Compound & Space group & Method & Result \\
\hline
GaBi & P4/nmm & r²SCAN+rVV10 & resistivity × MFP, worst axis 29.0 ×10⁻¹⁶ Ω m² \\
tetragonal CaScAuZn & P4mm & r2SCAN & resistivity × MFP, worst axis 20.4 ×10⁻¹⁶ Ω m² \\
triclinic Co5Ni4Pt & P1 & r2SCAN & resistivity × MFP, worst axis 11.0 ×10⁻¹⁶ Ω m²; charge-current spin polarization P_j 76 % \\
tetragonal RaMgGe & P4/nmm & r2SCAN & resistivity × MFP, worst axis 306 ×10⁻¹⁶ Ω m² \\
trigonal TiNb3Sn2B2 & P3m1 & r2SCAN & resistivity × MFP, worst axis 26.0 ×10⁻¹⁶ Ω m² \\
Ru2IrGa4 & I4/mmm & r2SCAN & resistivity × MFP, worst axis 24.8 ×10⁻¹⁶ Ω m² \\
orthorhombic BaPtGa2 & Cmcm & r2SCAN & resistivity × MFP, worst axis 27.4 ×10⁻¹⁶ Ω m² \\
Y4ScS7 & Cm & r2SCAN & resistivity × MFP, worst axis 401 ×10⁻¹⁶ Ω m² \\
orthorhombic Sc6Co2Ge & Immm & r2SCAN & resistivity × MFP, worst axis 84.2 ×10⁻¹⁶ Ω m² \\
Y6ScAl2 & C2/m & r2SCAN & resistivity × MFP, worst axis 77.3 ×10⁻¹⁶ Ω m² \\
orthorhombic LaCuSi3 & Cmmm & r2SCAN & resistivity × MFP, worst axis 58.6 ×10⁻¹⁶ Ω m² \\
trigonal Ba3Pt2ScO9 & P-3m1 & r2SCAN & resistivity × MFP, worst axis 44.5 ×10⁻¹⁶ Ω m²; charge-current spin polarization P_j -99 % \\
triclinic Pt2AgAu4 & P1 & r2SCAN & resistivity × MFP, worst axis 20.4 ×10⁻¹⁶ Ω m² \\
Ti6NbMn2 & C2/m & r2SCAN & resistivity × MFP, worst axis 26.2 ×10⁻¹⁶ Ω m² \\
orthorhombic Sr6Zn2Bi & Immm & r2SCAN & resistivity × MFP, worst axis 60.0 ×10⁻¹⁶ Ω m²; charge-current spin polarization P_j 5 % \\
monoclinic Cu3AuAl2 & C2/m & r2SCAN & resistivity × MFP, worst axis 15.1 ×10⁻¹⁶ Ω m² \\
tetragonal TiTaMo6 & P4/mmm & r2SCAN & resistivity × MFP, worst axis 8.20 ×10⁻¹⁶ Ω m² \\
tetragonal La2IrGa7 & P-4m2 & r2SCAN & resistivity × MFP, worst axis 43.0 ×10⁻¹⁶ Ω m² \\
monoclinic Sr2Mg3Pd2 & C2/m & r2SCAN & resistivity × MFP, worst axis 19.7 ×10⁻¹⁶ Ω m² \\
LaEu3Si4 & Pmm2 & r2SCAN & resistivity × MFP, worst axis 86.6 ×10⁻¹⁶ Ω m²; charge-current spin polarization P_j 31 % \\
tetragonal Pt4ZnAl3 & I4/mmm & r2SCAN & resistivity × MFP, worst axis 16.3 ×10⁻¹⁶ Ω m² \\
monoclinic Mg2Al & C2/m & r2SCAN & resistivity × MFP, worst axis 10.5 ×10⁻¹⁶ Ω m² \\
monoclinic Ca2AlGe2 & C2/m & r2SCAN & resistivity × MFP, worst axis 201 ×10⁻¹⁶ Ω m² \\
orthorhombic FeCoNiIr & Pmmm & r2SCAN & resistivity × MFP, worst axis 7.09 ×10⁻¹⁶ Ω m²; charge-current spin polarization P_j 22 % \\